DFT results

According to DFT (r2SCAN), the (331) surface of Mn2CuIn (F-43m) has a surface energy per unit area of 1.27 J/m2.

According to DFT (r2SCAN), Fe$_{7}$Al$_{8}$ (No. 20) has a G of 69 GPa and a tensile modulus of 175 GPa.

At the r2SCAN+rVV10 level, ZnFeAl$_{2}$Te$_{6}$ (No. 3) shows a magnetization M of 0.01 μ_B/atom.

At the hybrid DFT (HSE06) level, NiAs-type manganese(II) selenide (No. 194) shows a magnetization M of 0.00 μ_B/atom.